Simulation summary

With MACE-MPA-0 (machine-learned potential), we obtain for tetragonal KLaRu$_2$O$_6$ (P4/mmm) a V/N of 12.8 Å3/atom. Calculations on tetragonal Ga$_3$Sb$_2$As (P$\bar{4}$m2) with DFT-PBEsol yield a V/N of 26.5 Å3/atom. With PET-OMat-S (machine-learned potential), we obtain for orthorhombic Ag$_2$YInTe$_4$ (P222$_1$) (superlattice, 2/2 stacking) a V/N of 36.3 Å3/atom. With DFT-PBEsol, we obtain for trigonal W$_2$CrMoN$_4$ (P$\bar{3}$m1) (superlattice, 1/1 stacking) (remark: doubtful) a V/N of 9.5 Å3/atom. Calculations on Heusler Co$_2$MnSb with PET-OMat-S (machine-learned potential) yield a V/N of 13.5 Å3/atom. With PET-OMAD-S (machine-learned potential), we obtain for monoclinic Zr$_2$PdPtSi$_4$ (Pm) (superlattice, 2/2 stacking) a V/N of 15.4 Å3/atom. With DFT-PBEsol, we obtain for rhombohedral Nb$_2$NO (R$\bar{3}$m) a V/N of 10.9 Å3/atom. With DFT-r2SCAN, we obtain for hexagonal Ag$_3$Au$_3$In$_2$ (P$\bar{6}$m2) a V/N of 18.4 Å3/atom.